Simulation summary

Within r²SCAN, cubic KTO is found to have a cohesive energy of 6.37 eV per atom.

Within r2SCAN+rVV10, body-centered tetragonal niobium dioxide in I4₁/a, #88 is found to have a cohesive energy of 6.99 eV per atom. Experiment gives it a cohesive energy of 6.9272 eV per atom (tetragonal, 0 K).

β-sodium disulfide was studied in r²SCAN, where its cohesive energy equals 3.02 eV per atom.

orthorhombic EuCdGeS₄ in Ama2, #40 was studied in r2SCAN+rVV10, where its cohesive energy equals 4.03 eV per atom.

Within r2SCAN+rVV10, ilmenite FeTiO3 in R-3 is found to have a cohesive energy of 6.27 eV per atom.

B2 ScRh (r²SCAN-relaxed geometry) was studied in RPA, where its cohesive energy equals 5.82 eV per atom.

tetragonal cerium vanadate in I4₁/amd, #141 was studied in r²SCAN, where its cohesive energy equals 6.58 eV per atom.

tetragonal LaAgSb₂ in P4/nmm, #129 was studied in r2SCAN+rVV10, where its cohesive energy equals 4.11 eV per atom.

Ca4GdO(BO3)3 in Cm was studied in r2SCAN+rVV10, where its cohesive energy equals 6.62 eV per atom.

Within r²SCAN, almandine garnet Fe₃Al₂Si₃O₁₂ is found to have a cohesive energy of 6.02 eV per atom.

Within r²SCAN, monoclinic Ba₆BiB₃S₁₂ in P2₁/c, #14 is found to have a cohesive energy of 4.75 eV per atom.

Within r²SCAN, L12 CrPt3 in Pm-3m is found to have a cohesive energy of 5.47 eV per atom.